First-principles data

Within LDA (VWN), an isolated sheet of SnCuO2 (remark: doubtful) is found to have a DOS within ~0.2 eV of EF of 0.261 states/eV per atom.